## BaHfAu<sub>2</sub>Ga<sub>2</sub> (P-6m2, no. 187), (11-20) surface plane, 4.4 Å thick film
PBEsol results
average DOS within approximately ±0.2 eV of the Fermi level: 0.845 states/eV per atom

## HfNb<sub>2</sub>IrO<sub>8</sub> (Cmmm, no. 65), (100) surface plane, 10.2 Å thick film
HSEsol results
average DOS within approximately ±0.2 eV of the Fermi level: 0.307 states/eV per atom

## W<sub>8</sub>Cr (I4/mmm, no. 139)
HSE06 results
average DOS within approximately ±0.2 eV of the Fermi level: 0.315 states/eV per atom

## Si<sub>4</sub>CGe<sub>3</sub> (P3m1, no. 156)
HSE06 results
average DOS within approximately ±0.2 eV of the Fermi level: 0.070 states/eV per atom

## SrCuZn<sub>2</sub>Ga (Imm2, no. 44), (100) surface plane, 8.5 Å thick film
r²SCAN results
average DOS within approximately ±0.2 eV of the Fermi level: 0.540 states/eV per atom

## Mo<sub>2</sub>CoB<sub>2</sub> (Immm, no. 71), (100) surface plane, 6.3 Å thick film
r²SCAN+rVV10 results
average DOS within approximately ±0.2 eV of the Fermi level: 0.611 states/eV per atom

## VMo<sub>4</sub>Si<sub>3</sub> (I4/mcm, no. 140), (101) surface plane, 8.6 Å thick film
HSE06 results
average DOS within approximately ±0.2 eV of the Fermi level: 0.508 states/eV per atom

## Sc<sub>7</sub>Ge<sub>2</sub>Te<sub>2</sub> (Imm2, no. 44), (010) surface plane, 6.9 Å thick film
r²SCAN results
average DOS within approximately ±0.2 eV of the Fermi level: 1.113 states/eV per atom

## CoNi2Ga3 (P4/mmm), (110) surface, 8.0 Å film
PBEsol results
average DOS within approximately ±0.2 eV of the Fermi level: 0.581 states/eV per atom

## NbNiSi (Pnma), (100) surface, 9.3 Å film
BEEF-vdW results
average DOS within approximately ±0.2 eV of the Fermi level: 0.707 states/eV per atom

## IrNi (I4<sub>1</sub>/amd, no. 141)
MS-B86bl results
average DOS within approximately ±0.2 eV of the Fermi level: 1.044 states/eV per atom
mean carrier speed at the Fermi energy: 3.512 10⁵ m/s

## AgCuSb (I4/mmm, no. 139), (100) surface plane, 8.3 Å thick film
BEEF-vdW results
average DOS within approximately ±0.2 eV of the Fermi level: 0.407 states/eV per atom

## Y<sub>3</sub>AgCu<sub>2</sub> (P4/mmm, no. 123), (110) surface plane, 9.8 Å thick film
r²SCAN results
average DOS within approximately ±0.2 eV of the Fermi level: 0.793 states/eV per atom

## ZrNiBi (Cmcm)
BEEF-vdW results
average DOS within approximately ±0.2 eV of the Fermi level: 0.615 states/eV per atom

## Y<sub>4</sub>PtZn<sub>2</sub>Al (R-3m, no. 166), (11-20) surface plane, 9.9 Å thick film
PBEsol results
average DOS within approximately ±0.2 eV of the Fermi level: 0.737 states/eV per atom

## MoIr<sub>5</sub> (C2/m, no. 12), (010) surface plane, 5.8 Å thick film
r²SCAN+D3(BJ)-ATM results
average DOS within approximately ±0.2 eV of the Fermi level: 1.113 states/eV per atom

## Y<sub>2</sub>Pd<sub>2</sub>Au (P4/mbm, no. 127), (100) surface plane, 11.1 Å thick film
PBEsol results
remark: doubtful
average DOS within approximately ±0.2 eV of the Fermi level: 0.598 states/eV per atom

## Sc2Pd3Sn2 (R3m)
r²SCAN results
average DOS within approximately ±0.2 eV of the Fermi level: 0.635 states/eV per atom

## HfZrN2 (C2/m)
PBEsol results
average DOS within approximately ±0.2 eV of the Fermi level: 0.251 states/eV per atom
G<sub>H</sub>: 168.9 GPa
VRH-averaged elastic modulus E: 420.7 GPa
Poisson's ratio (Hill): 0.245
longitudinal sound velocity v<sub>l</sub> (polycrystalline): 6.844 km s⁻¹
speed of sound (shear waves, polycrystal): 3.976 km s⁻¹

## Co<sub>3</sub>PtNi<sub>3</sub> (P6<sub>3</sub>/m, no. 176), (0001) surface plane, 8.2 Å thick film
PBEsol results
average DOS within approximately ±0.2 eV of the Fermi level: 1.211 states/eV per atom
spin polarisation near the Fermi level: -77.69 %
largest single-site spin moment (m<sub>max</sub>): 1.868 Bohr magnetons

## HfAuAg (P4/mmm, no. 123)
PBEsol results
average DOS within approximately ±0.2 eV of the Fermi level: 0.489 states/eV per atom
elastic stiffness constant C<sub>11</sub>: 164.9 GPa
elastic stiffness constant C<sub>12</sub>: 168.9 GPa
elastic stiffness constant C<sub>13</sub>: 119.9 GPa
elastic stiffness constant C<sub>33</sub>: 272.6 GPa
elastic stiffness constant C<sub>44</sub>: 66.44 GPa

## Ba<sub>4</sub>In<sub>2</sub>O (I4<sub>1</sub>/amd, no. 141), (001) surface plane, 7.6 Å thick film
HISS results
average DOS within approximately ±0.2 eV of the Fermi level: 0.875 states/eV per atom

## Ca<sub>2</sub>Pd<sub>3</sub>Sb<sub>2</sub> (C2/m, no. 12), (100) surface plane, 14.9 Å thick film
optB88-vdW results
average DOS within approximately ±0.2 eV of the Fermi level: 0.476 states/eV per atom

## L10 AuCu
r²SCAN results
average DOS within approximately ±0.2 eV of the Fermi level: 0.289 states/eV per atom

## BaRh<sub>2</sub>In, thin (10-10)-oriented layer, thickness: approx. 12 Å, indexing: ordered cell, substitution: Ir for outermost Rh
HSE06 results
average DOS within approximately ±0.2 eV of the Fermi level: 0.231 states/eV per atom

## Np<sub>2</sub>Pd<sub>2</sub>In (P4/mbm, no. 127)
r²SCAN results
remark: not the ground state
average DOS within approximately ±0.2 eV of the Fermi level: 0.746 states/eV per atom
spin polarisation near the Fermi level: 35.73 %
largest single-site spin moment (m<sub>max</sub>): 3.862 Bohr magnetons

## LaRhGa (P4/nmm, no. 129), (100) surface plane, 10.7 Å thick film
LDA results
average DOS within approximately ±0.2 eV of the Fermi level: 0.859 states/eV per atom

## VPt<sub>3</sub>, thin (001)-oriented layer, approximately 9 Å in thickness, {0001}-oriented in the parent hexagonal frame, rhodium in place of the outermost platinum
r²SCAN results
average DOS within approximately ±0.2 eV of the Fermi level: 1.141 states/eV per atom

## Ba<sub>2</sub>Au<sub>6</sub>Ge<sub>3</sub> (P-62m, no. 189), (10-10) surface plane, 13.6 Å thick film
r²SCAN+SOC results
remark: doubtful
average DOS within approximately ±0.2 eV of the Fermi level: 0.397 states/eV per atom

## Zr<sub>4</sub>CrZn<sub>3</sub> (P4/mmm, no. 123), (110) surface plane, 9.3 Å thick film
LDA results
average DOS within approximately ±0.2 eV of the Fermi level: 0.955 states/eV per atom
spin polarisation near the Fermi level: -15.65 %
largest single-site spin moment (m<sub>max</sub>): 1.868 Bohr magnetons

## Sc4Ru3Ga (R-3m), (10-10) surface, 6.5 Å film
HSE06 results
average DOS within approximately ±0.2 eV of the Fermi level: 0.458 states/eV per atom

## Li3OsO4 (C2/m)
N12 results
remark: not the ground state
average DOS within approximately ±0.2 eV of the Fermi level: 0.364 states/eV per atom
spin polarisation near the Fermi level: 63.17 %
largest single-site spin moment (m<sub>max</sub>): 1.399 Bohr magnetons